First-principles data

Compound & Space group & Theory & Volume [Å³/atom] \\
\hline
WSTe & P-6m2 & LDA & 20.2 \\